With HSE06 hybrid DFT, we obtain for Pb6Sn4S6Te3Se (Cm) (remark: doubtful: it includes the strain energy of another functional's geometry) a formation energy referenced to the R3m phases of Pb3Sn2S3Se2 and Pb3Sn2S3Te2 of 2.812 meV per atom.